DFT results

At the r²SCAN level, silver hafnium fluoride (Ag2HfF6) [C2/c] shows a nearest neighbours (Hf–F) of 2.05 Å and a nearest neighbours (Ag–F) of 2.42 Å. At the r2SCAN+rVV10 level, NdH2I [R-3m] shows a nearest neighbours (Nd–H) of 2.31 Å and a nearest neighbours (Nd–I) of 3.20 Å. According to r²SCAN, the Sr-Rh-Ga compound SrRhGa2 [R-3m] has a nearest neighbours (Rh–Ga) of 2.53 Å and a nearest neighbours (Sr–Ga) of 3.31 Å. At the r²SCAN level, the Mg-Ga-Al compound MgGa12Al6 [R-3m] shows a nearest neighbours (Ga–Ga) of 2.65 Å, a nearest neighbours (Ga–Al) of 2.68 Å and a nearest neighbours (Mg–Ga) of 2.84 Å. At the r²SCAN level, the Rh-Pd-Zn compound RhPdZn2 [P4/mmm] shows a nearest neighbours (Rh–Zn) of 2.57 Å and a nearest neighbours (Pd–Zn) of 2.63 Å. According to r²SCAN, 36H-silicon carbide [P3m1] has a nearest neighbours (Si–C) of 1.88 Å. According to r²SCAN, Ir5Pd [Cmmm] has a nearest neighbours (Ir–Ir) of 2.65 Å and a nearest neighbours (Ir–Pd) of 2.72 Å. At the r²SCAN level, the Sr-La-Ir compound SrLaIr4 [F-43m] shows a nearest neighbours (Ir–Ir) of 2.72 Å, a nearest neighbours (La–Ir) of 3.19 Å and a nearest neighbours (Sr–Ir) of 3.19 Å. According to r²SCAN, the Hf-Pd-Zn compound HfPdZn11 [C2/m] has a nearest neighbours (Zn–Zn) of 2.52 Å, a nearest neighbours (Pd–Zn) of 2.53 Å and a nearest neighbours (Hf–Zn) of 3.03 Å. At the r2SCAN+rVV10 level, cesium lead uranium sulfide (Cs2PbUS4) [P2/m] shows a nearest neighbours (U–S) of 2.67 Å, a nearest neighbours (Pb–S) of 2.96 Å and a nearest neighbours (Cs–S) of 3.39 Å. At the r²SCAN level, the Pd-Cu-Bi compound Pd4CuBi [C2/m] shows a nearest neighbours (Pd–Cu) of 2.75 Å and a nearest neighbours (Pd–Bi) of 2.78 Å. At the r²SCAN level, the Zr-Fe-Ni compound Zr2Fe3Ni [P63/mmc] shows a nearest neighbours (Fe–Fe) of 2.44 Å, a nearest neighbours (Fe–Ni) of 2.52 Å and a nearest neighbours (Zr–Ni) of 2.90 Å. At the r²SCAN level, barium tin germanide (Ba6SnGe2) [Immm] shows a nearest neighbours (Ge–Ge) of 2.66 Å, a nearest neighbours (Ba–Ge) of 3.30 Å and a nearest neighbours (Ba–Sn) of 3.59 Å. According to r²SCAN, scandium nickel germanide (ScNi2Ge) [Cmcm] has a nearest neighbours (Ni–Ge) of 2.38 Å and a nearest neighbours (Sc–Ge) of 2.70 Å. According to r2SCAN+rVV10, C4H4CuN4O6 [Pmna] has a nearest neighbours (C–H) of 1.08 Å, a nearest neighbours (O–N) of 1.23 Å, a nearest neighbours (C–N) of 1.33 Å and a nearest neighbours (Cu–N) of 1.95 Å. At the r²SCAN level, LiGe2O2(AsO4) [C2/c] shows a nearest neighbours (Ge–O) of 1.73 Å, a nearest neighbours (As–O) of 1.82 Å and a nearest neighbours (Li–O) of 2.02 Å. According to r²SCAN, the Y-Zr-Pd compound YZr2Pd9 [P4/mmm] has a nearest neighbours (Zr–Pd) of 2.78 Å, a nearest neighbours (Pd–Pd) of 2.82 Å and a nearest neighbours (Y–Pd) of 2.85 Å. According to r²SCAN, ZnInCrSe4 [Imma] has a nearest neighbours (Zn–Se) of 2.46 Å, a nearest neighbours (Cr–Se) of 2.56 Å and a nearest neighbours (In–Se) of 2.70 Å. According to r2SCAN+rVV10, Au3 Br2 I1 Rb6 [C2/m] has a nearest neighbours (Rb–Au) of 3.39 Å, a nearest neighbours (Rb–Br) of 3.42 Å and a nearest neighbours (Rb–I) of 3.55 Å. According to r²SCAN, hafnium titanium gold carbide (HfTi2AuC) [P4/mmm] has a nearest neighbours (Ti–C) of 2.09 Å, a nearest neighbours (Hf–C) of 2.21 Å and a nearest neighbours (Hf–Au) of 2.96 Å. At the r²SCAN level, the Sc-Pd-Pt compound Sc2PdPt [P4/mmm] shows a nearest neighbours (Sc–Pd) of 2.85 Å and a nearest neighbours (Sc–Pt) of 2.85 Å. According to r²SCAN, the Sc-Ni-Rh-Sn compound Sc3Ni2RhSn3 [P-62m] has a nearest neighbours (Ni–Sn) of 2.65 Å, a nearest neighbours (Rh–Sn) of 2.70 Å and a nearest neighbours (Sc–Ni) of 2.85 Å. At the r2SCAN+U level, Tl3Cu2HgF9 [C2] shows a nearest neighbours (Cu–F) of 1.90 Å, a nearest neighbours (Hg–F) of 2.25 Å and a nearest neighbours (Tl–F) of 2.75 Å. At the r²SCAN level, beta-K2CO3 [C2/c] shows a nearest neighbours (C–O) of 1.29 Å and a nearest neighbours (K–O) of 2.63 Å. According to r²SCAN, gallium rhodium oxide (GaRhO3) [R-3] has a nearest neighbours (Ga–O) of 1.92 Å and a nearest neighbours (Rh–O) of 2.04 Å. At the r2SCAN+rVV10 level, yttrium copper telluride (YCuTe2) [P2/m] shows a nearest neighbours (Cu–Te) of 2.58 Å and a nearest neighbours (Y–Te) of 3.03 Å. According to r2SCAN+rVV10, LaCmPo6 [Amm2] has a nearest neighbours (Po–Po) of 3.21 Å, a nearest neighbours (Cm–Po) of 3.33 Å and a nearest neighbours (La–Po) of 3.36 Å. According to r²SCAN, Au2 Bi1 Ge1 [R3m] has a nearest neighbours (Au–Ge) of 2.66 Å and a nearest neighbours (Au–Bi) of 2.99 Å. According to r2SCAN+rVV10, K2Au2ThSe4 [C2/m] has a nearest neighbours (Au–Se) of 2.60 Å, a nearest neighbours (Th–Se) of 2.93 Å and a nearest neighbours (K–Se) of 3.26 Å. At the r²SCAN level, copper gold silicide (CuAu4Si) [P-1] shows a nearest neighbours (Au–Si) of 2.49 Å and a nearest neighbours (Cu–Si) of 2.62 Å. According to r²SCAN, Ti5Ir6Ga [Immm] has a nearest neighbours (Ir–Ga) of 2.61 Å and a nearest neighbours (Ti–Ir) of 2.64 Å. At the r²SCAN level, Cs1 O4 Si1 Y1 [P21/m] shows a nearest neighbours (Si–O) of 1.62 Å, a nearest neighbours (Y–O) of 2.27 Å and a nearest neighbours (Cs–O) of 2.94 Å.